First-principles data

[r2SCAN] monoclinic HfO2 (P21/c), hafnium-site lanthanum adjacent to hafnium-site silicon, q = -1: Bader atomic charge at a single Hf site (distance to defect centre: 4.8 Å) = 2.64 e